Calculated properties

When ordered Cd$_{0.5}$Zn$_{0.5}$S (P-4m2, No. 115) (pressure: 4.5 GPa) is calculated with DFT (PBE), the ε(0) is 9.1. When Mg3ZnO4 (Pmm2) (-0.75% biaxial strain in the (010) plane) is calculated with DFT (PBEsol), the ε(0) is 9.2. We ran DFT (PBE) on cubic BaCl2 (Fm-3m) and found that its ε(0) is 8.2. In experiments on BaCl2 (Pnma), the static permittivity is 9.81 (298 K). When 2H-aluminium nitride (-0.5% biaxial strain parallel to (10-10)) is calculated with DFT (PBE), the ε(0) is 8.7. In the lab, unstrained AlN (hexagonal, P63mc) shows a static permittivity of 9.1. When InBN$_{2}$ (P3m1, No. 156) is calculated with DFT (PBEsol) (remark: doubtful), the ε(0) is 24.3. When 2H-copper(I) gallium oxide (P6$_{3}$/mmc, No. 194) is calculated with DFT (PBEsol), the ε(0) is 10.4. When wurtzite cadmium monosulfide (P6$_{3}$mc, No. 186) (under biaxial strain of +1.6% in the (0001) plane, other dimensions fixed) is calculated with DFT (PBE) (remark: doubtful), the ε(0) is 10.6. Experiment gives unstrained CdS (P63mc) a static permittivity of 9.02 (300 K, for shear acoustic mode). When Cs$_{2}$SeBr$_{6}$ (cesium hexabromoselenate(IV)) (Fm-3m, No. 225) (+0.5% biaxial strain parallel to (001)) is calculated with DFT (PBEsol), the ε(0) is 8.2.